We ran r²SCAN+rVV10 on the Re_In defect in ordered In₀.₇₅Al₀.₂₅As (P4̄3m) (an ordered alloy) (remark: the spin is unsure) and found that its unpaired-electron count n_unp at a net charge of +2 is 2, its unpaired-electron count n_unp at a net charge of +1 is 1, its unpaired-electron count n_unp at a net charge of 0 is 0.0, its local magnetic moment on the Re atom in charge state +2, within its PAW sphere is 1.40 μB and its local magnetic moment on the Re atom in charge state +1, within its PAW sphere is 0.67 μB.
We ran r2SCAN meta-GGA on the Pb_Al defect in cubic AlP and found that its unpaired-electron count n_unp at a net charge of +1 is 0.0 and its unpaired-electron count n_unp at a net charge of 0 is 1.
When the Nᵢ defect in B-Ta₂O₅ is calculated with r2SCAN meta-GGA (remark: the spin is unsure; a lower state may be missing), the unpaired-electron count n_unp at a net charge of +5 is 0.0.
When the Auᵢ defect in rutile MgF₂ is calculated with r2SCAN meta-GGA (remark: the spin is unsure; a lower state may be missing; the guest may have taken a host atom's site), the unpaired-electron count n_unp at a net charge of +3 is 0.0, the unpaired-electron count n_unp at a net charge of +2 is 1 and the local magnetic moment on the Au atom in charge state +2, within its PAW sphere is 0.65 μB.
We ran r2SCAN meta-GGA on the Ce_Mg defect in ordered Mg₀.₅Zn₀.₅O (Pmc2₁) (an ordered alloy) and found that its unpaired-electron count n_unp at a net charge of +2 is 0.0, its unpaired-electron count n_unp at a net charge of +1 is 1 and its local magnetic moment on the Ce atom in charge state +1, within its PAW sphere is 0.95 μB.
When the I_As defect in ordered In₀.₂₅Al₀.₇₅As (P4̄3m) (an ordered alloy) is calculated with r2SCAN meta-GGA, the unpaired-electron count n_unp at a net charge of +2 is 0.0, the unpaired-electron count n_unp at a net charge of +1 is 1, the unpaired-electron count n_unp at a net charge of 0 is 0.0 and the local magnetic moment on the I atom in charge state +1, within its PAW sphere is 0.00 μB.
We ran r2SCAN meta-GGA on the Clᵢ defect in ordered In₀.₅Al₀.₅P (P4̄m2) (remark: the spin is unsure; a lower state may be missing) and found that its unpaired-electron count n_unp at a net charge of +1 is 0.0, its unpaired-electron count n_unp at a net charge of 0 is 1, its unpaired-electron count n_unp at a net charge of -1 is 0.0 and its local magnetic moment on the Cl atom in charge state 0, within its PAW sphere is 0.09 μB.
We ran r2SCAN meta-GGA on Mn on Zn's site in Zn4SeS3 (P-43m) (an ordered alloy) and found that its unpaired-electron count n_unp at a net charge of +1 is 4, its unpaired-electron count n_unp at a net charge of 0 is 5, its local magnetic moment on the Mn atom in charge state +1, within its PAW sphere is 4.01 μB and its local magnetic moment on the Mn atom in charge state 0, within its PAW sphere is 4.36 μB.